rhombohedral Bi2Te3 in R-3m, magnesium interstitial, with the pure elements as reservoirs
functional: rev-vdW-DF2 with HSE06 band edges
remark: a lower state may be missing; not checked against measurements
defect formation enthalpy with the Fermi energy at midgap: -0.94 eV
ground-state defect charge for EF − EV = Eg/2: 2 e

amorphous Y2O3, reaction Y-O + H2 → Y-H + H-O of one molecule with one Y-O bond, at one 2.32 Å bond picked for a low transition state, with the attacked Y bonded to 6 O, and the leaving O to 3 Y at angles of 96° and 131° to the bond
functional: rev-vdW-DF2 on r2SCAN+rVV10 geometries
remark: the same calculation in r2SCAN+rVV10 missed its lab check on reaction energies; a learned potential made the glass; other bonds change too; the search is unsure in glasses with a metal
ΔrE relative to the infinitely separated molecule and glass, negative if exoergic: 0.26 eV

anatase TiO2(001) with a terminal hydroxyl coverage of 4.7 OH/nm², reaction OH* + MeOH → OMe* + H2O (surface group's replacement), 1.28 nm² cell
functional: transition-state theory on rev-vdW-DF2//r2SCAN+rVV10
remark: not checked against measurements; the products lie above the transition state
base-10 logarithm of the rate constant (s⁻¹) at 300 °C, with the adsorbed state as the initial state: 8.7
base-10 logarithm of the rate constant (s⁻¹) at 400 °C, with the adsorbed state as the initial state: 9.4

thermally activated (plasma-free) ALD of CoAl on CoAl(110) exposing both Al and Co, exposures in the order CoH(PF3)4, Al(CH3)3, H2, doses: 10 Pa for 2 s then 100 Pa for 10 s then 100 Pa for 10 s, with 5 s purges
functional: a mean-field microkinetic model on optB88-vdW//rev-vdW-DF2 (worse than guessing on published processes)
remark: this model missed its lab check; growth from the precursor alone may be false; no growth of CoAl, with solid AlF3 favoured; that may be false, as this functional puts deposition too far uphill; not yet steady
net areal density of Al atoms added per cycle at 200 °C: 0.0083 atoms/nm²
net areal density of Co atoms added per cycle at 200 °C: 0.0085 atoms/nm²

rhombohedral Sb2Te3 in R-3m, rhenium atom occupying an antimony lattice site
functional: DD-RSH-CAM
remark: this method missed its lab check
q_min (lowest stable charge state): 0.00 e

2H-MoS2 (P63/mmc) substitutionally doped with rhenium to 3.7×10²⁰ cm⁻³ (2% of the molybdenum sites), bulk layered crystal, periodic array of neutral dopants, at the undoped r2SCAN+rVV10 lattice, no spin-orbit coupling
functional: TASK on r2SCAN+rVV10 geometries
remark: not checked against measurements; its carriers are neither clearly free nor bound
total moment μ_tot per dopant: 0.33 Bohr magnetons
site-projected magnetic moment of Re: 0.12 Bohr magnetons
magnetic moment on the nearest neighbors of Re: 0.01 Bohr magnetons

a shorted capacitor of polar (Pca21) Hf0.5Zr0.5O2 (001) between RuAl(110) electrodes, 8 cation planes thick, ordered alloy, CsCl-type RuAl strained to fit the film, abrupt single-domain model, polarization counted from cubic fluorite, with 1/2 H added for each outermost cation at its top interface, polarized toward the top interface
functional: LDA on r2SCAN+rVV10 geometries
remark: the same calculation in HSE06 missed its lab check
n-type Schottky barrier with polarisation pointing away from the interface: 1.33 eV
electron barrier Φe at the interface with positive bound polarization charge: 1.61 eV
Φp (P pointing away from the interface): 2.66 eV
φBp at the interface where P points from the film into the electrode: 2.38 eV

(CH3)2NNH2 adsorbed on Ru(0001) precovered with 3.1 Me-amd per nm², 1.59 nm² cell, Me-amd: N,N'-dimethylacetamidinate
functional: rev-vdW-DF2
shortest N-Ru distance (adsorbate N, surface Ru): 2.30 angstrom
max. C-N bond length (adsorbate): 1.46 angstrom
nitrogen–nitrogen bond length in the adsorbate: 1.45 angstrom

wurtzite BeO, vacant oxygen site, net spin 0 μB at charge 0 and 1 μB at charge -1
functional: r²SCAN
remark: one charge is never the lowest (negative U); such energies were too low in their lab check
vertical optical ionization energy, electron to the conduction band, initial charge state -1: 2.49 eV
classical (Franck-Condon) emission energy for radiative hole capture at charge -1: 6.07 eV

amorphous oxide of Ga and Zn in the atomic ratio 1:2, Zn atom (bonded to 4 O; 4.00 Å from the defect) at an O vacancy holding two H (charge 0; as two H on metals; the missing O was bonded to 2 Ga and 1 Zn; nearest metals Zn at 1.7 Å, Ga at 2.3 Å, Ga at 2.3 Å, Zn at 3.4 Å and Ga at 3.4 Å)
functional: r²SCAN
remark: not checked against measurements; a learned potential made the glass; with the core hole its sign may differ
initial-state Zn 1s core-level binding energy shift relative to the Zn average in the defect-free film: -0.05 eV
initial-state Zn 1s core-level binding energy shift relative to the same atom in the defect-free structure: -0.03 eV

gas-phase dissociation TeH(NEt2)⁺ → TeH⁺ + NEt2
functional: ωB97M-V//ωB97X-D3(BJ)
remark: not checked against measurements; the ion is at best metastable
dissociation energy (T = 0 K): 3.34 eV

T-phase (P42/nmc) ZrO2 (001) film with 2 layers of metal ions and vacuum on both sides, indexed on a 3.6 × 3.6 × 5.2 Å cell, with 2 H2O taken up on each face per 26 Å² cell
functional: HSE06 on r2SCAN+rVV10 geometries
remark: this method missed its lab check; it may have no barrier to the lower form; sensitive to the arrangement of H; only metastable; the k-mesh can miss a band edge
IP (bulk VBM, higher-vacuum-level side): 6.85 eV
ionization energy (IE) from the bulk VBM to the lower of the two faces' vacuum levels: 6.20 eV

oxidation of the Si-Si linkage in Si(OH)3-Si(SiH3)3 (a molecular model of silicon) in aqueous media with H2O2 as the oxidant, 3 further explicit waters, etchant at 1 mol/L, multistep oxidation
functional: ωB97M-V/SMD//B3LYP-D4
remark: this method missed its lab check
gas-phase electronic energy component of the Gibbs free energy of activation at 25 °C: -16.3 kJ/mol
ΔΔG‡_solv (continuum model, 25 °C): 44.7 kJ/mol
ZPE contribution to ΔG‡ at 25 °C: 4.4 kJ/mol
thermal enthalpy part of the Gibbs energy barrier at 25 °C: -4.5 kJ/mol
entropic component of the activation free energy (−TΔS, 25 °C): 64.9 kJ/mol

lone W ad-atom on Nb(100)
functional: r2SCAN+rVV10
shortest adatom–Nb bond length at the global-minimum site: 2.55 angstrom
elevation above the unadsorbed surface's outermost atom at the energetically lowest site: 1.50 angstrom
Bader partial charge at the energetically preferred site: -0.85 e
adatom spin moment magnitude (Hirshfeld) at the preferred adsorption site: 0.00 Bohr magnetons

Cu(P(CH3)3)(acac) adsorbed on Al-terminated θ-CuAl2(001) precovered with 5.5 C2H5 per nm², 1.83 nm² cell, acac: acetylacetonate
functional: rev-vdW-DF2
remark: the surface itself rearranges; an adsorbed state may be short-lived; it may split as it lands
longest C-C bond length in the adsorbate: 1.51 angstrom
max. Cu-O bond length (adsorbate): 2.01 angstrom
intramolecular C–O bond length of the adsorbed species: 1.28 angstrom
intramolecular Cu–P bond length of the adsorbed species: 2.12 angstrom
max. C-P bond length (adsorbate): 1.84 angstrom

wurtzite GaN in P63mc, palladium atom occupying a gallium lattice site, charge -1, spin 1, about Cs symmetry, nucleus: Ga with 4 N at 1.91 to 1.95 Å, 3.19 Å from the atom with the most spin
functional: r2SCAN on HSE06 geometries
e²qQ/h for ⁶⁹Ga: -8.03 MHz
net unpaired spin inside the atomic Voronoi polyhedron: 0.004 electrons

bare (100) surface of Si0.5Ge0.5, p(2×2) reconstructed with tilted dimers, etch step XeF2(g) → F (on 1 Si) + XeF (on 1 Ge) (XeF2 breaking its Xe-F bond), 1.22 nm² cell
functional: r2SCAN+rVV10
remark: one random arrangement of the alloy
ΔZPE of reaction, from isolated reactants to product: 0.04 eV

Pd atom dissolved interstitially in amorphous Pd80Si20, relaxed from the largest voids, mean over sites
functional: PBEsol on r2SCAN geometries
remark: not checked against measurements; a learned potential made the glass; some hops end in hardly any well
solution energy at the saddle point of the lowest-barrier hop, relative to bulk Pd: 1.40 eV

substitutional yttrium on an tungsten site in a-W2C, mean over sites
functional: r²SCAN
remark: a learned potential made the glass
electrons lost by Y according to Bader charge analysis: 1.52 e
QTAIM atomic volume of Y: 12.6 Å3
Y magmom: 0 Bohr magnetons
distance from Y to its nearest neighbor: 2.38 angstrom

AlN with 6.25% cation-site Zr doping compensated by 2.08% cation-site vacancies in the layered-hexagonal (h-BN-type) phase, layers held planar, clamped to the wurtzite phase's (0001) plane at +2% biaxial strain, one quasi-random Al44Zr3N48 cell
functional: r2SCAN+rVV10
average effective coordination number of Al: 4.0
average length of bonds to Al: 1.884 angstrom
average effective coordination number of Zr: 4.5
average length of bonds to Zr: 2.053 angstrom
average effective coordination number of N: 3.9
average length of bonds to N: 1.892 angstrom

surface reaction CH3CH2OH(ads) + Cl(ads) → CH3CH2O(ads) + HCl(ads) on Mo(110) bearing 8.0 preadsorbed Cl per nm², 1.12 nm² cell
functional: rev-vdW-DF2
remark: this method missed its lab check on clean surfaces' barriers; the layer rearranges into a higher form than its reference, and a lower one may exist; the barrier may be too high, as the path starts above the reactants' lowest state
activation barrier with respect to the separately adsorbed reactants: 1.40 eV

initially bare Si-Co-Si-trilayer-terminated CoSi2(111) after adsorption of 8.2 Br per nm², reaction 1/2 Br2(g) → Br(surface), 1.10 nm² cell
functional: RPBE//r2SCAN+rVV10
remark: not checked against measurements
coverage-averaged reaction energy, 0 → this coverage: -1.21 eV
mean energy of reaction for raising the coverage from 3.6 per nm² to this value: -1.23 eV

HfO2/SiO2/strained-Si0.75Ge0.25(001) stack (Si in-plane lattice parameter), O atom (bonded to 2 Si at 1.61 to 1.64 Å with an angle of 141°; 4.1 Å from the defect's centre; 0.8 Å into the amorphous SiO2 from the Si0.75Ge0.25/SiO2 interface at the channel's lower face) at a Si dangling bond (backed by two Ge and one Si) with added Cl (charge 0; 0.1 Å into the Si0.75Ge0.25 from the Si0.75Ge0.25/SiO2 interface at the channel's lower face) in a stack
functional: HSE
remark: one small model of the interface; the alloy is an ordered stand-in
ground-state O partial charge from intrinsic atomic orbitals: -0.90 e

cleavage of SiH3Cl* into SiH3* + Cl* on a tetragonal WSi2(112) slab terminated by Si and pre-covered by 9.6 CO per nm², 1.24 nm² cell
functional: rev-vdW-DF2
remark: the layer has a lower arrangement that the search missed; the surface itself rearranges; counts from the reactant's rearranged layer; the top may be too high, as its layer is in a higher form than the reactant's; the search may have missed a lower arrangement of the layer; may include a further rebuilding of the surface; the layer is metastable
Si-Cl bond length in the transition state (breaking bond): 2.37 angstrom
imaginary frequency of the transition state (magnitude, rigid slab): 221 cm⁻¹
q_ads(TS), net Bader charge: -0.18 e
ZPE correction to the forward barrier: -0.04 eV

Ni substituting for Al at the Σ3 (111)[1-10] symmetric tilt grain boundary in CsCl-type RuAl, 3.24 solute atoms per nm²
functional: r2SCAN + Landauer transport
remark: this method missed its lab check on pure metals' clean boundaries; may not be converged
specific resistance of the spin-up channel: 4.25 fΩ m²
specific resistance, ↓ spin channel only: 3.78 fΩ m²

reaction Ti(N(CH3)2)2Cl2* → Ti(N(CH3)2)2Cl* + Cl* on Al-terminated γ-TiAl(110) precovered with 3.7 N(CH3)2 per nm², 1.37 nm² cell
functional: r2SCAN+rVV10//rev-vdW-DF2
remark: the same calculation in rev-vdW-DF2 missed its lab check on clean surfaces' barriers; the energy of spin polarization is rev-vdW-DF2's; the program warned about an electronic state; the layer rearranges into a higher form than its reference, and a lower one may exist; the slab's lower magnetic state isn't used
barrier height from the adsorbed reactant to the transition state: 1.17 eV
ETS relative to the gas-phase reactant: 0.53 eV

bare AlN(10-10), O atom (in C12H10Co2O6; bonded to C; 2.8 Å above the adsorbate-free surface's top heavy atom) of reacted dicobalt hexacarbonyl tert-butylacetylene (rearranged), coverage 0.59 per nm²
functional: PBEsol ΔSCF on r2SCAN+rVV10 geometries
remark: not checked against measurements; other products may be lower; less sure, as electrons probably drifted into a level that the hole pulls down
core-level O 1s binding-energy shift (relative to O bonded to C in gaseous CCTBA): -1.33 eV

2H-MoS2 in P63/mmc, C on S's site next to Ti on Mo's site, 2H polytype, at the measured lattice, charge 0, Cs symmetry, local vibrational mode: the highest of 3
functional: r²SCAN
Δω_harm (¹²C→¹³C at defect C): -23.2 cm⁻¹

Si3Ge in the P-4m2 structure with 0.694% substitution of Si by N (2.5×10²⁰ cm⁻³), ordered alloy, periodic array of neutral dopants, site beside 4 Si, at the undoped r2SCAN lattice, site symmetry m, no spin-orbit coupling
functional: TASK on r2SCAN geometries
remark: not checked against measurements
VBM shift upon doping, with host-core alignment: -0.009 eV
unfolded spectral weight of the valence band maximum: 95 %
N character at the top of the valence band: 0.6 %
valence band edge spin splitting (minority minus majority): -0.012 eV
ΔEC on doping (host-core aligned): 0.008 eV
retained spectral weight at the conduction band minimum (CBM): 99 %

gaseous Al(C5Me5)Me, name: methyl(pentamethylcyclopentadienyl)aluminium
functional: binary-encounter-Bethe (BEB) theory on G0W0 levels//ωB97X-D3(BJ)
remark: not checked against measurements
electron energy at the peak of the ionisation cross section: 68 eV

4H-CSi, pair made of an oxygen atom occupying a carbon lattice site and silicon on the carbon site, 4H polytype, charge +2, on the C site with 4 Si at 1.88 to 1.90 Å and the C site with 4 Si at 1.89 Å, atom: Si with 4 Si at 2.14 to 2.18 Å, part of the defect
functional: HSE06 ΔSCF on r2SCAN geometries
remark: such values missed their lab check; the frozen core may make Si's shifts 10 to 20% too large
Si 2p binding energy minus its site-averaged value in the defect-free lattice: -2.14 eV

rocksalt MgO/ZnO (110) superlattice, 2 and 1 cation planes in turn, stress-free, space group Immm, pseudocubic axes a ≤ b, single domain at 0 K and fixed strain
functional: GGA-PBEsol
remark: not checked against measurements; r2SCAN+rVV10 misses the rise in permittivity seen in real (Be,Mg)O films
mean static relative permittivity: 13.9
cross-plane static dielectric constant κ: 13.2
εs along a: 14.0
static dielectric tensor component εbb: 14.0
c-axis static κ: 13.7